{"formula": "Ir-on-Ir(111) thermal ALD with Ir[MeC(NMe)2](CO)2 and HCOOH half-cycles", "case": "doses: 10 Pa for 2 s then 100 Pa for 10 s, with 5 s purges, Me-amd: N,N'-dimethylacetamidinate", "xc": "a mean-field microkinetic model on RPBE//rev-vdW-DF2 (worse than guessing on published processes)", "remark": "this model missed its lab check; the model has no sink for the precursor's carbon, so any that stays limits growth; unlimited, CVD-like growth from an endless supply of gas, with solid C favoured", "net Ir growth per cycle (300 °C) [atoms/nm²]": 0.21}